Crystal & Symmetry & Case & Theory & Remark & Result & expt. \\
\hline
monoclinic FeCr₂S₄ & No. 12 & at 12 GPa & r²SCAN-L & - & electronic DOS in a window of about ±0.2 eV centered on the Fermi energy 0.596 states/eV per atom & - \\
Sn4SiGe3 & P3m1 & - & r²SCAN+D3(BJ) & - & electronic DOS in a window of about ±0.2 eV centered on the Fermi energy 0.013 states/eV per atom & - \\
SrCaAg2 & Fm-3m & - & PET-MAD-S 1.6 (machine-learned potential) & - & incompressibility 39 GPa & - \\
monoclinic Sc₂AlN₃ & No. 12 & +2.25% shear strain between [010] and [100] & DD-r²SCANH & - & theoretical smallest direct gap 2.554 eV & - \\
tetragonal LaPdGa₂Si & No. 107 & - & PET-MAD-S 1.6 (machine-learned potential) & without LO-TO splitting & highest-frequency Γ mode without LO–TO splitting 326 1/cm & - \\
tetragonal ordered Zr₂.₅Ti₀.₅Sn & No. 139 & - & GAM & - & E_f -0.33 eV per atom & - \\
monoclinic SnSe₂ & No. 4 & - & WC & - & theoretical smallest direct gap 0.781 eV & SnSe2 (CdI2 type, P-3m1): smallest direct gap 1.62 eV (single crystal, 300 K, forbidden direct transitions, optical absorption edge) \\
tetragonal B₂AsN & No. 115 & - & HISS & - & theoretical smallest direct gap 1.223 eV & - \\
rhombohedral KLi₂P & No. 160 & - & M08-HX & - & theoretical VBM–CBM gap 2.42 eV & - \\
tetragonal Al₃N₂As & No. 119 & on the lattice of Ga3N2As & SG4 & - & electronic DOS in a window of about ±0.2 eV centered on the Fermi energy 0.156 states/eV per atom & - \\
monoclinic NaSnH & No. 11 & - & WC & - & theoretical VBM–CBM gap 0.00 eV & - \\
trigonal ordered Sr₀.₅Ca₀.₅LiP & No. 164 & - & DFT (PBEsol) & - & hole effective mass (harmonic mean over directions) 0.244 mₑ; Hill-averaged shear modulus GH 40.52 GPa; E_Hill 95.87 GPa; elastic constant C11 117.1 GPa; elastic constant C12 23.09 GPa & - \\